Computed values

Interstitial P in AuAl2 (Fm-3m) (P takes a site of Au and pushes that atom out, under 1 bar of P2, if no compound forms) was studied in RPBE on rescaled r2SCAN geometries (remark: not checked against measurements; the lowest interstitial has a host atom off its site, which may take a high barrier to reach; in the undisturbed crystal it would dissolve less, bind to vacancies more strongly and perhaps move faster), where its log10 of the solubility in P atoms per host atom (100 °C) equals -20.1, its log10 of the solubility in P atoms per host atom (400 °C) equals -12.9 and its log10 of the solubility in P atoms per host atom (800 °C) equals -9.4.